Computed values

MACE-MPA-0 (machine-learned potential) run on ordered Hf0.125Zr0.125Ti0.75O2 in Pmmm finished: ΔH_f = -3.26 eV atom⁻¹
DFT (r2SCAN) run on Mg4SSe3 in P-6m2, (11-20) surface, 8.9 Å film finished: average nearest-neighbor distance = 2.517 angstrom, slab thickness d between the centres of the outermost atoms = 7.081 angstrom, shortest interatomic distance = 2.433 angstrom
PET-OMat-S (machine-learned potential) run on Mg4PdZn in C2/m, (100) surface, 10.1 Å film finished: γ_surf = 0.66 J m⁻²
RPBE run on Ag2 K1 Sb1 Te4 (100) in I-42m, 18.3-Å-thick slab finished: VBM depth below vacuum = 4.31 eV
hybrid DFT (HSE06) run on SnSi3O8 in Immm finished: calculated widest gap in the density of states around E_F = 5.714 eV, calculated electronic gap between occupied and empty levels = 5.714 eV
LDA (VWN) run on Sc4AlInN6 in Cmmm, (010) surface, 13.4 Å film finished: calculated smallest valence-to-conduction band gap at the same k-point = 0.315 eV
DFT (r2SCAN) run on zincblende GaP (110), 15.4-Å-thick slab finished: VBM depth below vacuum = 5.58 eV; vs observed: ionisation energy = 5.98 eV (single crystal, (110) face, 1x1 surface)
PBE+D3 run on MgSn3O4 in Cm, sheet, 1 layer finished: calculated band gap = 0.31 eV
MACE-MPA-0 (machine-learned potential) run on Ba1 O9 Sr2 Ti3 in P-3m1 finished: B_0 = 174 GPa
hybrid DFT (HSE06) run on O1-NiO2 in P-3m1, isolated sheet, 2L finished: conduction band minimum below the vacuum level = 6.94 eV
DFT-PBE run on Ag1 Co1 (11-20) in P-6m2, 4.1-Å-thick slab finished: work function = 4.38 eV
DFT-PBEsol run on ordered RbK0.5Na0.5S3 in Cm (remark: doubtful: the cell and its end members may not have kept one structure) finished: E_mix (ref. RbKS3 and RbNaS3, both Cmc21) = 8.861 meV per atom